Task: estimate the G0W0 from r2SCAN result for Sc2InS (P63/mmc) (start: r²SCAN).
Answer: G0W0 quasiparticle lifetime of electrons 2 eV above the Fermi level 4.36 fs, electron inelastic mean free path λ at 2 eV in the G0W0 approximation 1.2 nm, G0W0 hole lifetime at 2 eV 3.6 fs, hole IMFP at 2 eV (G0W0) 1.7 nm and electron inelastic mean free path λ at 5 eV in the G0W0 approximation 0.5 nm

Task: estimate the G0W0 from r2SCAN result for Sc2SeS (R-3m).
Answer: G0W0 quasiparticle lifetime of electrons 2 eV above the Fermi level 2.41 fs, electron inelastic mean free path λ at 2 eV in the G0W0 approximation 0.6 nm, electron inelastic mean free path λ at 5 eV in the G0W0 approximation 0.5 nm, G0W0 hole lifetime at 2 eV 1.8 fs and hole IMFP at 2 eV (G0W0) 0.7 nm

Task: estimate the G0W0 from r2SCAN result for half-Heusler MgPtSb.
Answer: G0W0 quasiparticle lifetime of electrons 2 eV above the Fermi level 8.4 fs, electron inelastic mean free path λ at 2 eV in the G0W0 approximation 5.7 nm, electron inelastic mean free path λ at 5 eV in the G0W0 approximation 2.0 nm, G0W0 hole lifetime at 2 eV 4.9 fs and hole IMFP at 2 eV (G0W0) 3.1 nm

Task: estimate the G0W0 from r2SCAN result for Mo3Ir (Pm-3n).
Answer: G0W0 quasiparticle lifetime of electrons 2 eV above the Fermi level 6.6 fs, electron inelastic mean free path λ at 2 eV in the G0W0 approximation 2.5 nm, electron inelastic mean free path λ at 5 eV in the G0W0 approximation 1.1 nm, G0W0 hole lifetime at 2 eV 7.9 fs and hole IMFP at 2 eV (G0W0) 2.4 nm

Task: estimate the G0W0 from r2SCAN result for BaPt₂ (Fd3̄m, no. 227).
Answer: G0W0 quasiparticle lifetime of electrons 2 eV above the Fermi level 7.4 fs, electron inelastic mean free path λ at 2 eV in the G0W0 approximation 3.0 nm, electron inelastic mean free path λ at 5 eV in the G0W0 approximation 1.33 nm, G0W0 hole lifetime at 2 eV 10.0 fs and hole IMFP at 2 eV (G0W0) 2.0 nm

Task: estimate the G0W0 from r2SCAN result for Y2Ge5 (Pmmn).
Answer: G0W0 quasiparticle lifetime of electrons 2 eV above the Fermi level 13.1 fs, electron inelastic mean free path λ at 2 eV in the G0W0 approximation 7.2 nm, electron inelastic mean free path λ at 5 eV in the G0W0 approximation 1.1 nm, G0W0 hole lifetime at 2 eV 6.7 fs and hole IMFP at 2 eV (G0W0) 3.1 nm

Task: estimate the G0W0 from r2SCAN result for Hf4Os5Al (P4/mmm).
Answer: G0W0 quasiparticle lifetime of electrons 2 eV above the Fermi level 25.0 fs, electron inelastic mean free path λ at 2 eV in the G0W0 approximation 9.8 nm, electron inelastic mean free path λ at 5 eV in the G0W0 approximation 2.09 nm, G0W0 hole lifetime at 2 eV 11.2 fs and hole IMFP at 2 eV (G0W0) 3.6 nm

Task: estimate the G0W0 from r2SCAN result for TiV₃ (Cmmm, no. 65) (start: r²SCAN).
Answer: G0W0 quasiparticle lifetime of electrons 2 eV above the Fermi level 4.8 fs, electron inelastic mean free path λ at 2 eV in the G0W0 approximation 1.1 nm, G0W0 hole lifetime at 2 eV 2.6 fs, hole IMFP at 2 eV (G0W0) 0.7 nm and electron inelastic mean free path λ at 5 eV in the G0W0 approximation 0.6 nm

Q: What does G0W0 from r2SCAN give for Pd₅B₃ (I4/mcm, no. 140)?
A: The G0W0 quasiparticle lifetime of electrons 2 eV above the Fermi level is 6.9 fs, the electron inelastic mean free path λ at 2 eV in the G0W0 approximation is 3.2 nm, the electron inelastic mean free path λ at 5 eV in the G0W0 approximation is 0.8 nm, the G0W0 hole lifetime at 2 eV is 6.7 fs and the hole IMFP at 2 eV (G0W0) is 1.0 nm.

Q: What does G0W0 from r2SCAN give for ScNiGa2 (Cmcm)?
A: The G0W0 quasiparticle lifetime of electrons 2 eV above the Fermi level is 6.7 fs, the electron inelastic mean free path λ at 2 eV in the G0W0 approximation is 1.57 nm, the electron inelastic mean free path λ at 5 eV in the G0W0 approximation is 0.6 nm, the G0W0 hole lifetime at 2 eV is 6.8 fs and the hole IMFP at 2 eV (G0W0) is 0.8 nm.

Task: estimate the G0W0 from r2SCAN result for ZrGeSi (Cmcm).
Answer: G0W0 quasiparticle lifetime of electrons 2 eV above the Fermi level 13.9 fs, electron inelastic mean free path λ at 2 eV in the G0W0 approximation 6.2 nm, electron inelastic mean free path λ at 5 eV in the G0W0 approximation 1.3 nm, G0W0 hole lifetime at 2 eV 16.1 fs and hole IMFP at 2 eV (G0W0) 7.6 nm

Q: What does G0W0 from r2SCAN give for Li₃Sr₃Cd (Imm2, no. 44)?
A: The G0W0 quasiparticle lifetime of electrons 2 eV above the Fermi level is 2.41 fs, the electron inelastic mean free path λ at 2 eV in the G0W0 approximation is 0.9 nm, the electron inelastic mean free path λ at 5 eV in the G0W0 approximation is 0.3 nm, the G0W0 hole lifetime at 2 eV is 1.6 fs and the hole IMFP at 2 eV (G0W0) is 0.7 nm.